With PBEsol ΔSCF on r2SCAN+rVV10 geometries, we obtain for a surface Zr atom (bonded to 6 O, and to F of the adsorbate; 1.6 Å below the adsorbate-free surface's top heavy atom) beside intact adsorbed BF3 on hydroxylated (-111) face of monoclinic-phase ZrO2 bearing 4.5 bridging OH groups per square nanometer (θ = 0.75 nm⁻²) (remark: its lab check passed, but had no case like this; a bond of the surface opens; less sure for a transition metal in a compound) a core-level Zr 3d5/2 binding-energy shift (relative to the substrate's own line) of 0.25 eV.